Computed values

Compound, Space group, lab value, Method, Bulk modulus B [GPa]
GdRu2Si2, I4/mmm, -, r2SCAN+rVV10, 161
silver(I) selenate (Ag2SeO4), No. 70, -, r2SCAN+rVV10, 72
LuAu2Sn, No. 225, -, r²SCAN, 105
Cd2P6O17, No. 14, -, r2SCAN+rVV10, 44
ferroelectric lithium metaniobate, No. 161, "bulk modulus 114.9 GPa (trigonal, single crystal, 293 K, Hill average of single-crystal constants, adiabatic, resonance)", r²SCAN, 116
PbGd2O2, No. 139, -, r²SCAN, 63
Ni2Au7Ga3, No. 47, -, r²SCAN, 146
chi-WCo3, -, -, GGA-PBE, 281